Calculated properties

| compound | symmetry | system | functional | remark | result |
|---|---|---|---|---|---|
| amorphous Ga-Zn-O with Ga:Zn = 1:1 | - | Ga atom (bonded to 4 O; 2.37 Å from the defect) at interstitial H (charge -1; as H on metal; nearest metals Zn at 1.6 Å, Ga at 2.1 Å, Ga at 2.4 Å, Zn at 3.0 Å and Zn at 3.1 Å) | r2SCAN | not checked against measurements; a learned potential made the glass; usually not the lowest form at this charge; without the cell's charged background, about 0.2 eV higher per unit of positive charge; with the core hole its sign may differ | initial-state Ga 1s binding-energy shift (relative to its element's mean in the defect-free film) 0.02 eV; initial-state Ga 1s binding-energy shift (relative to the same atom without the defect) -0.05 eV |
| cassiterite (SnO2) | - | pair made of a substitutional Al impurity at the Sn site and a substitutional Ga impurity at the Sn site, charge -1, spin 1/2, about Cs symmetry, nucleus: Sn with 6 O at 2.06 to 2.09 Å, 4.75 Å from the atom with the most spin | r2SCAN on HSE06 geometries | the isotropic part lacks core polarization | isotropic ¹¹⁹Sn hyperfine coupling a 22.2 MHz; axial ¹¹⁹Sn hyperfine coupling b (A∥ = a + 2b) 0.56 MHz |
| h-BN | - | N-on-B antisite, at the measured lattice, charge -1, spin 1/2, about Cs symmetry, nucleus: B with 3 N at 1.43 to 1.44 Å, 2.43 Å from the atom with the most spin, mean of 2 alike | r2SCAN on HSE06 geometries | a lower, rearranged state exists | quadrupole coupling eQVzz/h of ¹¹B 3.58 MHz; net spin on the atom (in its Voronoi cell) 0.012 electrons |
| H diffusion along the coincidence interface of Rh(111) with two sheets of graphene | - | matched at 13:16 surface cells, rotated by 13.9°, graphene strained by -1.6% and -1.6% | rev-vdW-DF2 | the same calculation in r2SCAN missed its lab check; an idealized interface | energy of the substitutional H above the most stable state of H there 1.29 eV; energy of the interstitial H above the most stable state of H there 0.00 eV |
| the product complex of the gas-phase protolysis Ru(CH3)Cp(CO)2 + HCl → Ru(CH3)Cl(CO)2 + CpH | - | singlet | ωB97X-D3(BJ) | - | Ru-C distance (bond that the reaction breaks) 2.31 Å; Ru-C Mayer bond order (bond that the reaction breaks) 0.81; H-Cl distance (bond that the reaction breaks) 5.49 Å; H-Cl Mayer bond order (bond that the reaction breaks) 0.00; Ru-Cl distance (bond that the reaction forms) 2.41 Å; Ru-Cl Mayer bond order (bond that the reaction forms) 0.72 |
| O vacancy close to the Ge(001)/HfO2 interface | - | 2.4 Å into the amorphous HfO2 from interface 1, the upper (001) face of Ge against HfO2, total charge +1, reaction: H in the O vacancy → the vacancy + H on a nearby anion | HSE06 + transition-state theory with a kT/h prefactor | one path at one site in one model; the vacancy has moved by the end; more than one step, with one saddle converged; not checked against measurements | log10 of the zero-point-corrected reverse rate per second (at 125 °C) -21.5; log10 of the zero-point-corrected reverse rate per second (at 400 °C) -7.2 |
| substitutional Ti on the Al site at the NiAl(110)/Ru(0001) coincidence interface | - | one solute atom per 0.93 nm², matched at 8:15 surface cells, rotated by 30°, Ru strained by -0.2% and -2.2% | r2SCAN | this method missed its lab check; an idealized interface, with no sites tried inside the Ru; the conductor would break within itself first | Rice-Wang change in the work of separation per solute atom (negative if embrittling) (solute on the Ru fracture surface) 1.84 eV; change in the work of separation per area (solute on the Ru fracture surface) 0.32 J/m² |
| rutile GeO2 | P42/mnm | substitutional Rh impurity at the Ge site, charge +1, spin 1, about D2h symmetry, nucleus: Rh with 6 O at 1.91 to 1.92 Å, part of the defect and with the most spin | HSE06 | transition-metal guests' couplings missed their lab check; the orbital term is left out, and may be large | principal ¹⁰³Rh hyperfine value (smallest in size) 16.7 MHz; principal ¹⁰³Rh hyperfine value (middle in size) 47.5 MHz; principal ¹⁰³Rh hyperfine value (largest in size) 48.5 MHz; core-polarization part of the isotropic ¹⁰³Rh hyperfine coupling 12.2 MHz |
| gas-phase dissociative electron attachment e⁻ + SiCpF3 → SiF3⁻ + Cp | - | - | CCSD(T)//ωB97X-D3(BJ) | not checked against measurements | thermochemical threshold energy at 0 K 1.17 eV |
| amorphous indium gallium zinc oxide with an atomic ratio of In:Ga:Zn = 1:3:6 | - | O atom (bonded to 1 Ga and 3 Zn; 3.17 Å from the defect) at interstitial H (charge -1; as a hydroxyl; nearest metals Zn at 2.6 Å, Zn at 2.6 Å, Zn at 2.6 Å, Ga at 2.6 Å and Zn at 2.8 Å) | r2SCAN | not checked against measurements; a learned potential made the glass; it may ionize in a larger cell; metals trap two of the electrons, and in HSE06 such forms are almost never as stable as charge +1; includes a lasting rearrangement of the glass; without the cell's charged background, about 0.2 eV higher per unit of positive charge; with the core hole its sign may differ | initial-state O 1s binding-energy shift (relative to its element's mean in the defect-free film) -0.05 eV; initial-state O 1s binding-energy shift (relative to the same atom without the defect) -0.34 eV |
| adsorbate-free Pt(111) | - | reaction N2H4 → NHNH2* + H* (dissociative adsorption), 1.07 nm² cell | transition-state theory on RPBE//r2SCAN+rVV10 | r2SCAN+rVV10 missed its lab check on barriers; its electronic state is in doubt | log10 of the rate constant of crossing the barrier in s⁻¹ (from the adsorbed state, 100 °C) -0.8; log10 of the rate constant of crossing the barrier in s⁻¹ (from the adsorbed state, 200 °C) 1.8; log10 of the rate constant of crossing the barrier in s⁻¹ (from the adsorbed state, 300 °C) 3.6; log10 of the rate constant of crossing the barrier in s⁻¹ (from the adsorbed state, 400 °C) 4.8 |
| dissociation of adsorbed SiHCl3 into adsorbed SiCl3 and H on the F-covered, Si-terminated TaSi2(10-12) surface (15.7 F nm⁻²) | - | 1.53 nm² cell | optB88-vdW//rev-vdW-DF2 | the same calculation in rev-vdW-DF2 missed its lab check on clean surfaces' barriers; the surface itself rearranges; the layer rearranges into a lower form than its reference; the layer has a lower arrangement that the search missed; counts from the reactant's rearranged layer; the top may be too high, as its layer is in a higher form than the reactant's; the search may have missed a lower arrangement of the layer; may include a further rebuilding of the surface | activation barrier from the adsorbed reactant 1.97 eV |
| bare Ru(0001) | - | band of the antisymmetric deformation of CH3 bonded to three Ru (2 modes per cell) at the reacting site after the step SiMe3* → SiMe2* + Me* (earlier: SiMe3(NMe2) dissociates at its bond to NMe2), 1.0 nm² cell | r2SCAN+rVV10 | not checked against measurements; the product may have lower forms | infrared intensity (per cell, field normal to the surface) 0.0 km/mol |
| 1T-HfS2 | P-3m1 | Te on S's site, with the pure elements as reservoirs | r2SCAN+rVV10 with HSE06 band edges | not checked against measurements | formation energy with Fermi level in mid gap 1.44 eV; most stable charge with Fermi level in mid gap 0.00 e |
| low quartz (SiO2) | - | pair made of a substitutional Al impurity at the Si site and the F interstitial, net spin 1 μB at charge -1 and 0 μB at charge -2 | HISS | it has rearranged away from the named sites; the pair isn't bound at some charges | mass-weighted displacement ΔQ between the charge states (-1/-2) 3.18 amu^½ Å; largest displacement of an atom between the charge states (-1/-2) 0.31 Å |
| aminated (001) surface of monoclinic HfO2 with 3.8 bridging NH2 and 3.8 bridging OH groups per nm² | - | O atom (bonded to H and C; donating an H bond to O) of intact adsorbed HCOOH, coverage 0.95 per nm² | PBEsol ΔSCF on r2SCAN+rVV10 geometries | not checked against measurements; the surface is metastable, as it has a lower form; at best metastable, as a reacted form is lower | core-level O 1s binding-energy shift (relative to O bonded to H and C in gaseous HCOOH) -2.08 eV |
| amorphous Ga-Zn-O with Ga:Zn = 5:1 | - | O atom (bonded to 2 Ga and 1 Zn; 2.22 Å from the defect) at an O vacancy holding two H (charge 0; as two H on metals; the missing O was bonded to 3 Ga; nearest metals Ga at 1.7 Å, Ga at 1.9 Å, Ga at 2.1 Å, Zn at 2.9 Å and Ga at 3.0 Å) | r2SCAN | such values missed their lab check; a learned potential made the glass | quadrupole coupling C_Q of ¹⁷O 4.51 MHz; field-gradient asymmetry η 0.46 |
| Ge-centred dangling bond with Si₂Ge back-bonds near the SiO2/Si0.5Ge0.5(001) interface with Si0.5Ge0.5 at its own relaxed lattice constant | - | 0.9 Å into the Si0.5Ge0.5 from interface 1, total charge 0, reaction: Ge-H + H2O → Ge-OH + H2 | r2SCAN + transition-state theory with a kT/h prefactor | one path at one site in one model; not checked against measurements | log10 of the zero-point-corrected forward rate per second (at 125 °C) -12.6; log10 of the zero-point-corrected forward rate per second (at 400 °C) -2.0; log10 of the zero-point-corrected reverse rate per second (at 125 °C) 2.9; log10 of the zero-point-corrected reverse rate per second (at 400 °C) 7.2 |
| isolated Ti adatom at the B-type step (triangular microfacet) on Pd(111) | - | - | PBEsol | the same calculation in r2SCAN+rVV10 missed its lab check on barriers; the adatom is metastable, as it's lower once it enters or rearranges the surface; the program warned about an electronic state | hopping barrier on the upper terrace 0.138 eV; hopping barrier along the step's foot 0.241 eV; barrier for descending the step by a hop, from its upper edge 1.159 eV; Ehrlich-Schwoebel barrier by a hop (descent saddle less terrace saddle) 1.021 eV; barrier for descending the step by exchange, from its upper edge 0.142 eV; Ehrlich-Schwoebel barrier by exchange (descent saddle less terrace saddle) 0.003 eV |
| amorphous In-Ga-Zn oxide (In:Ga:Zn = 3:1:2) | - | O atom (bonded to 2 In and 2 Zn; 3.28 Å from the defect) at an O vacancy holding one H (charge -1; as H on metal; the missing O was bonded to 1 In and 2 Zn; nearest metals Zn at 1.8 Å, In at 1.9 Å, Zn at 1.9 Å, In at 3.1 Å and Ga at 3.5 Å) | HSE06 on r2SCAN geometries | such values missed their lab check; a learned potential made the glass; it may ionize in a larger cell; metals trap two of the electrons, and in HSE06 such forms are almost never as stable as charge +1 | quadrupole coupling C_Q of ¹⁷O -2.40 MHz |
| 4H-SiC | P63mc | As on Si's site next to F on C's site, 4H polytype, charge +1, spin 1/2, on the hexagonal site of Si and the quasi-cubic site of C, about C1 symmetry, nucleus: F with 2 Si at 1.77 Å, part of the defect, 2.59 Å from the atom with the most spin | HSE06 | in a test radical the isotropic part was over 25% off the all-electron value | principal ¹⁹F hyperfine value (smallest in size) 353 MHz; principal ¹⁹F hyperfine value (middle in size) 365 MHz; principal ¹⁹F hyperfine value (largest in size) 474 MHz; core-polarization part of the isotropic ¹⁹F hyperfine coupling -19.6 MHz |
| wurtzite GaN | P63mc | Li on Ga's site next to Si on Ga's site, charge +1, spin 1, about C1 symmetry, nucleus: N with 3 Ga at 1.90 to 1.92 Å and 1 Li at 1.93 Å, 3.37 Å from the atom with the most spin | HSE06 | - | principal ¹⁴N hyperfine value (smallest in size) 1.35 MHz; principal ¹⁴N hyperfine value (middle in size) 2.08 MHz; principal ¹⁴N hyperfine value (largest in size) 7.01 MHz; core-polarization part of the isotropic ¹⁴N hyperfine coupling -2.04 MHz |
| amorphous indium gallium zinc oxide with an atomic ratio of In:Ga:Zn = 4:1:1 | - | O atom (neighbours Ga at 1.89 Å (which has 4 O), Ga at 1.89 Å (4 O), In at 2.27 Å (5 O), In at 2.28 Å (6 O); 2.49 Å from the defect) at an O vacancy (charge +2; the missing O was bonded to 3 In and 1 Ga; nearest metals Ga at 2.3 Å, In at 2.6 Å, In at 2.6 Å, In at 2.6 Å and Zn at 2.7 Å) | LAK with a full core hole on r2SCAN geometries | such values missed their lab check; a learned potential made the glass | shift of the onset of the O K-edge absorption (relative to the same atom without the defect) -0.43 eV; shift of the centroid of the O K-edge absorption (relative to the same atom without the defect) -0.21 eV |
| fluorine interstitial (F_i) in a-In-Ga-Zn-O with In:Ga:Zn = 3:2:1 | - | mean over sites | DD-PBE0 | a learned potential made the glass; not checked against measurements; a lower hop is often missed; one hop doesn't show how mobile it is | lowest single-hop barrier (charge -1, F moves to another place) 0.98 eV |
| 180° polarization domain wall on (21-30) in wurtzite-structure AgI | - | an IDB* with a kink every 2½ cells, whose step moves those kinks | LDA on r2SCAN+rVV10 geometries | not checked against measurements; the functionals may have ended in unlike forms of the wall; a lower form on the path isn't counted | wall energy -1 mJ/m² |
| fluorinated monoclinic HfO2(-111), with 18.3 F per nm² | - | reaction Hf(acac)2* + 2 F* → Hf vacancy + HfF2(acac)2(g) at a top Hf atom (originally bonded to 6 F; already out on the surface, 6.3 Å from its lattice site), in a rebuilt form of the surface, 1.31 nm² cell | r2SCAN+rVV10 | not checked against measurements; the surface has many rebuilt forms, and lower ones may exist; the surface is metastable, as it has a lower form | desorption energy of the etch product 3.85 eV |
| W | Pm-3n | P_i diffusion, under 1 bar each of PH3 and H2, as if the solution stayed dilute and no compound formed | PBEsol + harmonic transition-state theory on rescaled r2SCAN geometries and vibrations | not checked against measurements | log10 of the permeability in atoms/(m s) (100 °C) -31.7; log10 of the permeability in atoms/(m s) (400 °C) -7.3; log10 of the permeability in atoms/(m s) (800 °C) 4.1 |
| reaction CH2C(C)CH* → CH2CC* + CH* on Al-terminated D0₂₃-ZrAl3(110) | - | - | optB88-vdW//rev-vdW-DF2 | not checked against measurements | reaction energy (each species adsorbed separately) 0.49 eV |
| sapphire (Al2O3) | - | pair made of a substitutional Ca impurity at the Al site and a substitutional Hf impurity at the Al site, charge +1, spin 1/2, about C1 symmetry, nucleus: Ca with 6 O at 2.06 to 2.41 Å, part of the defect, 4.07 Å from the atom with the most spin | HSE06 | the isotropic part lacks core polarization | isotropic ⁴³Ca hyperfine coupling a -12.5 MHz; axial ⁴³Ca hyperfine coupling b (A∥ = a + 2b) -3.63 MHz |
| silicon dangling bond back-bonded to three silicon atoms near the interface of SiO2 with Si(001) (model #3) | - | 0.8 Å into the Si from interface 2, total charge 0, reaction: Si• + HCl → Si-Cl + H | LC-ωPBE | one path at one site in one model; may include a change elsewhere in the stack; not checked against measurements | reaction energy from separated reactants to separated products 1.14 eV |
| Ta2N | P-3m1 | freestanding 0.7-nm-thick (01-11)-oriented thin film, 9 atomic layers, both faces Ta-terminated and cut 0.18 Å above the next N layer, 300 K, current along [11-2-3] | r2SCAN | not checked against measurements | ballistic conductance per width 4.57 G₀/nm; ballistic conductance per cross-sectional area 0.505 ×10¹⁵ S/m²; ratio to the bulk's ballistic conductance per area 0.582; ratio to the bulk's conductivity (at the same constant relaxation time) 0.368 |
| CH2CH2OH on (CH3)3CN-precovered Mo(110) (2.9 (CH3)3CN/nm²) | - | 1.75 nm² cell | rev-vdW-DF2 | this method missed its lab check on clean surfaces | formation energy (against CH4(g), H2O(g) and H2(g)) 1.50 eV |